MS2 gives cubic HfO2 an electron band mass of 0.84 m_e.